DFT results

When the [1-100](22-49) symmetric tilt GB (tilt axis, then GB plane) in hcp Ru is calculated with r2SCAN (remark: this method missed its lab check), the interfacial energy of the grain boundary is 2.212 J/m² and the excess volume per unit area is 0.31 angstrom.

We ran r2SCAN on the Σ43 (761)[-111] symmetric tilt grain boundary in fcc Cu (remark: this method missed its lab check) and found that its interfacial energy of the grain boundary is 0.727 J/m² and its excess volume per unit area is 0.22 angstrom.

When the Σ3 (111)[1-10] symmetric tilt grain boundary in fluorite NiSi2 is calculated with RPBE (remark: not checked against measurements), the specific grain boundary energy is 0.629 J/m².

We ran HSE06 on the Σ7 (111) twist grain boundary in diamond-cubic Ge (remark: not checked against measurements; may depend on the cell's size) and found that its specific grain boundary energy is 0.506 J/m².

When the asymmetric 41.0° grain boundary (1 -11 7)/(3 -3 1) (Σ57) in L12 Al3Sc is calculated with r2SCAN (remark: not checked against measurements), the interfacial energy of the grain boundary is 1.19 J/m².

We ran r2SCAN on the [111] asymmetric tilt GB, 8.9°, (0 1 -1)/(1 5 -6), in fcc Rh (remark: not checked against measurements; a lower structure may exist) and found that its interfacial energy of the grain boundary is 1.15 J/m².

When the symmetric Σ17 (530) tilt boundary about [001] in diamond-structured Si is calculated with PBEsol (remark: not checked against measurements), the specific grain boundary energy is 0.538 J/m².

When the Σ33 [1-10] symmetrical tilt boundary on the (225) plane in b.c.c. molybdenum is calculated with r2SCAN (remark: this method missed its lab check), the specific grain boundary energy is 1.783 J/m² and the excess volume per unit area is 0.24 angstrom.

We ran r2SCAN on the (10-15) twin–matrix interface in MoP (structure type WC) (remark: not checked against measurements; a lower structure may exist) and found that its interfacial energy of the grain boundary is 1.748 J/m² and its excess volume per unit area is 0.30 angstrom.

When the symmetric [1-10] tilt grain boundary on the (112) plane in rutile SnO2 is calculated with HSE06 (remark: not checked against measurements), the specific grain boundary energy is 1.488 J/m².

When the (22-41)[1-100] symmetric tilt grain boundary in AlB2-type TiB2 is calculated with PBEsol (remark: not checked against measurements), the specific grain boundary energy is 2.813 J/m².

When the Σ3 (77-5)/(-1 -1 11)[1-10] asymmetric tilt grain boundary in rock-salt TiN is calculated with PBEsol (remark: not checked against measurements), the specific grain boundary energy is 2.634 J/m².

When the Σ43 (335)[1-10] symmetric tilt grain boundary in CsCl-type NiAl is calculated with RPBE (remark: not checked against measurements; a lower structure may exist; may depend on the cell's size), the specific grain boundary energy is 0.806 J/m².

We ran r2SCAN on the Σ79 (11 1 6)[11-2] symmetric tilt grain boundary in bcc Ta (remark: this method missed its lab check) and found that its interfacial energy of the grain boundary is 1.592 J/m² and its excess volume per unit area is 0.23 angstrom.

We ran PBEsol on the Σ7 (321)[-111] symmetric tilt grain boundary in bcc W (remark: the same calculation in r2SCAN missed its lab check) and found that its specific grain boundary energy is 2.425 J/m².

We ran PBEsol on Σ5 (310)[001] symmetric tilt grain boundary in fcc Ag (remark: the same calculation in r2SCAN missed its lab check) and found that its specific grain boundary energy is 0.659 J/m².

When a Σ3 asymmetric tilt grain boundary joining (55-1) and (117) planes about a [1-10] tilt axis in CsCl-type RhAl is calculated with RPBE (remark: not checked against measurements), the specific grain boundary energy is 1.198 J/m².

We ran RPBE on the (30-34)[1-210] symmetric tilt grain boundary in hcp Re (remark: the same calculation in r2SCAN missed its lab check; may depend on the cell's size) and found that its specific grain boundary energy is 1.402 J/m².

When the Σ5 (001) twist grain boundary in CsCl-type IrAl is calculated with RPBE (remark: not checked against measurements; a lower structure may exist), the specific grain boundary energy is 1.315 J/m².

We ran PBEsol on the (-101) twin boundary in monoclinic ZrO2 (remark: not checked against measurements) and found that its specific grain boundary energy is 0.642 J/m².

We ran HSE06 on the Σ33 (225)[1-10] symmetric tilt grain boundary in rock-salt MgO (remark: not checked against measurements) and found that its specific grain boundary energy is 2.470 J/m².

We ran RPBE on the C11b WSi2 (104)[010] symmetric tilt grain boundary (remark: not checked against measurements) and found that its specific grain boundary energy is 1.649 J/m².

We ran PBEsol on the asymmetric 61.9° grain boundary (1 -5 5)/(-7 -1 1) (Σ17) in A15 Mo3Al (remark: not checked against measurements; may depend on the cell's size) and found that its interfacial energy of the grain boundary is 2.07 J/m².

When the C11b MoSi2 (332)[1-10] symmetric tilt grain boundary is calculated with RPBE (remark: not checked against measurements), the specific grain boundary energy is 1.656 J/m².